Computed values

formula  space group  system  method  result
C40 CrSi2  P6222  -  DFT-r2SCAN  magnetic moment 0.00 μB/atom
HgAl2O(BO3)2  R32  -  DFT-HSE06  calculated least direct gap 4.24 eV
Sr₂HfSiO₆  Fm3̄m  -  r²SCAN+rVV10  formation energy -3.46 eV/atom
H in Mo doped with 150 ppm Sc at T = 95 °C  -  -  VASP (PBEsol)  migration barrier 0.112 eV; trap's binding energy 0.278 eV; log10 of the apparent D in m²/s -9.451
NaNiCoO₄  P2/m  -  DFT-r2SCAN  formation energy -1.36 eV/atom
CeRh  Cmcm  -  DFT-PBE  density 9.19 g/cm³; energy above competing phases -90 meV/atom; cohesive energy 5.80 eV/atom; states at Fermi level 1.85 per eV per atom
B1 ThAs  -  -  DFT-r2SCAN  magnetic moment 0.00 μB/atom
BiPtI  P3̄m1  -  DFT-HSE06  calculated band gap 0.00 eV
FeOCl-type ZrNI  -  (001) slab  r²SCAN+rVV10  semilocal ionisation energy 6.08 eV; semilocal electron affinity 4.45 eV
Pa₂NiIn₄Te₂  I4/mmm  -  DFT-r2SCAN  formation energy -0.48 eV/atom
Ba₂MgGe₂  P4/mbm  -  DFT-r2SCAN  lead of parallel spins over the best other order 25.8 meV per magnetic atom
LuRu  Pm3̄m  (110) slab  r²SCAN+rVV10  work function 4.07 eV